Simulation summary

clean (110) surface of molybdenum, surface Mo atom (bonded to 10 Mo, and to N of the adsorbate; 0.1 Å above the adsorbate-free surface's top heavy atom; one of 2 alike) beside intact adsorbed 1,2,4-triazole, surface coverage 0.89 nm⁻² by r2SCAN ΔSCF on r2SCAN+rVV10 geometries (remark: its lab check passed, but had no case like this) => core-level Mo 3d5/2 binding energy (from the Fermi level, calibrated to one measured line) 227.82 eV, core-level Mo 3d5/2 binding-energy shift (relative to the substrate's own line) -0.07 eV, initial-state part of the Mo 3d5/2 shift (relative to the substrate's own line) 0.07 eV, final-state (screening) part of the Mo 3d5/2 shift (relative to the substrate's own line) -0.14 eV